DFT results

[r²SCAN] sodium electro-sodalite (Al3Na4Si3O12): mean phonon frequency = 455 cm-1, Debye temperature of the mean phonon frequency = 874 K, widest phonon gap = 194 cm-1, zero point energy = 84.7 meV/atom, isochoric specific heat at 298 K = 0.827 J/(g K)
[r2SCAN+rVV10] Cs2Ge2S5 in C2/c: mean phonon frequency (Cs) = 55 cm-1, mean phonon frequency (Ge) = 209 cm-1, mean phonon frequency (S) = 229 cm-1
[r²SCAN] Ca2BiGaO6 in P21/c: mean phonon frequency (Ca) = 216 cm-1, mean phonon frequency (Bi) = 164 cm-1, mean phonon frequency (Ga) = 215 cm-1, mean phonon frequency (O) = 395 cm-1
[r²SCAN] InPt in C2/m: mean phonon frequency (Pt) = 93 cm-1, mean phonon frequency (In) = 126 cm-1